Computed values

monoclinic ordered Hf0.75Zr0.25O2 in #4 was studied in PBE0@PBE, where its calculated band gap equals 6.48 eV.
Ag substituting for Cu (site 1 of 3) in AlCu in P-1 (10% Ag) was studied in PBE, where its density of states within about 0.4 eV of the Fermi level equals 0.215 states/eV per atom.
A Bi_Se center (site 1 of 3) in rhombohedral ordered In0.5Ga0.5Se0.75Te0.25 in #160 (1 in every 12 substituted) was studied in PBE+D3, where its calculated gap between filled and empty levels equals 0.000 eV.
Hg2ZnSTe2 in Imm2 was studied in Stillinger-Weber (force field), where its bulk modulus equals 55 GPa.